Computed values

Within DFT-PBE, LaHSe in #62 is found to have a mass per unit volume of 6.12 g/cc and a cohesion energy of 4.49 eV per atom.